Computed values

Formula	Space group	Case	Method	Remark	Substitution energy [eV]
Ge2SiC	P3m1	Mn substituting for Si (next to 4 C), 1 in 8	MACE-MPA-0 (machine-learned potential)	-	1.51
monoclinic Ta2Zr3C5	C2/m	zirconium-site titanium (site 2 of 2), substituted fraction x = 1/9	PET-MAD-S 1.6 (machine-learned potential)	-	0.25
MgCdZnTe3	P63mc	Se substituting for Te (next to 1 Cd and 3 Mg), 1 in 18	PBEsol	-	-0.69
SiGe	P-3m1	Ga substituting for Si (next to 4 Si), under -1.2% of biaxial strain in the (0001) plane, 1 in 16	PBE	-	0.24
sillimanite (Al2SiO5)	-	aluminum-site indium (4-fold site), substituted fraction x = 1/8	PBEsol	doubtful	4.81
SbSeI	Pnma	S substituting for Se, 1 in 8	MACE-MPA-0+D3(BJ) (machine-learned potential)	-	-0.12
orthorhombic ordered W0.5Mo0.5O3	Cmcm	tungsten-site niobium, substituted fraction x = 1/4	PBE	doubtful: it includes the strain energy of another functional's geometry	-0.04
NaScO2	R-3m	Cd substituting for Na, under +4.5% of biaxial strain in the (0001) plane, 1 in 7	PBEsol	-	3.21
LuScSi2O7	C2	Ca substituting for Sc, 1 in 4	MACE-MPA-0 (machine-learned potential)	-	2.25
tetragonal aluminium (Al)	I4/mmm	germanium at a substitutional site, substituted fraction x = 1/36	PBEsol	-	0.28
trigonal ordered Si0.5Ge0.25Sn0.25	P3m1	germanium-site bismuth, substituted fraction x = 1/9	PBE	doubtful: it includes the strain energy of another functional's geometry	1.32
TiTa3C3	R3m	Zr substituting for Ta (site 1 of 3), 1 in 12	LDA	-	-0.28